Calculated properties

compound, case, functional, remark, result
InGaZnO4 in the amorphous phase, "O atom (neighbours Ga at 1.80 Å (which has 4 O), Zn at 1.93 Å (4 O), In at 2.09 Å (5 O)), defect-free quenched model 1 in its rearranged, lower-energy state, convolved with a 1 eV broadening function, energy axis calibrated on the observed ZnO peak", r2SCAN with half a core hole, not checked against measurements; a learned potential made the glass, O K-edge absorption intensity at the top of peak 1 of 3 (as a cross section) 0.81 Mb; O K-edge XAS intensity at the top of peak 2 of 3 (as a cross section) 1.15 Mb; O K-edge XANES peak cross-section (peak 3 of 3) 0.45 Mb
a-In–Ga–Zn–O with cation ratio In:Ga:Zn = 1:3:2, "O atom (neighbours Ga at 1.90 Å (which has 4 O), Ga at 2.04 Å (5 O), Zn at 2.05 Å (4 O); 2.38 Å from the defect) at an O vacancy (charge +2; the missing O was bonded to 2 In, 1 Ga and 1 Zn; nearest metals In at 2.1 Å, Ga at 2.2 Å, Zn at 2.5 Å, Zn at 3.6 Å and In at 3.6 Å), spectrum broadened by 1 eV, photon energies calibrated using the experimental ZnO peak", r2SCAN with half a core hole, not checked against measurements; a learned potential made the glass, O K-edge absorption intensity at the top of peak 1 of 3 (as a cross section) 0.97 Mb; O K-edge XAS intensity at the top of peak 2 of 3 (as a cross section) 1.18 Mb; O K-edge XANES peak cross-section (peak 3 of 3) 0.87 Mb
amorphous In-Zn-O with In:Zn = 1:1, "O atom (neighbours Zn at 1.95 Å (which has 5 O), Zn at 1.98 Å (4 O), Zn at 2.07 Å (5 O), In at 2.24 Å (6 O)), undefected host, quenched structure no. 2, broadening width 1 eV, energies corrected to reproduce the experimental peak in ZnO", r2SCAN with half a core hole, not checked against measurements; a learned potential made the glass, O K-edge absorption intensity at the top of peak 1 of 2 (as a cross section) 0.95 Mb; O K-edge XAS intensity at the top of peak 2 of 2 (as a cross section) 1.30 Mb
a-In–Ga–Zn–O with cation ratio In:Ga:Zn = 5:1:3, "O atom (neighbours Zn at 1.90 Å (which has 5 O), In at 2.02 Å (5 O), In at 2.14 Å (6 O)), undefected host, quenched structure no. 4, broadening width 1 eV, energies corrected to reproduce the experimental peak in ZnO", r2SCAN with a full core hole, not checked against measurements; a learned potential made the glass, O K-edge absorption intensity at the top of peak 1 of 4 (as a cross section) 0.49 Mb; O K-edge XAS intensity at the top of peak 2 of 4 (as a cross section) 0.78 Mb; O K-edge XANES peak cross-section (peak 3 of 4) 0.76 Mb; peak absorption cross section σ_peak at the oxygen K edge (4th peak out of 4) 0.44 Mb